Simulation summary

Task: estimate the r2SCAN ΔSCF on r2SCAN+rVV10 geometries result for an F atom (bonded to 2 Hf of the surface) of reacted F2 (split into 2 × F (on Hf)) on amorphous HfO₂ surface with F at an areal density of 6.7 atoms/nm² (surface coverage 0.84 nm⁻²) (remark: not checked against measurements; one small patch, and a learned potential made the glass; the surface is metastable, as it has a lower form; other products may be lower).
Answer: F 1s binding energy minus that of F bonded to F in gaseous F₂ -6.63 eV, F 1s BE shift due to initial-state effects (reference: F attached to one F in an isolated F₂ molecule) -3.59 eV and final-state effect on the fluorine 1s core-level shift from fluorine bonded to another F atom in an isolated F₂ molecule -3.04 eV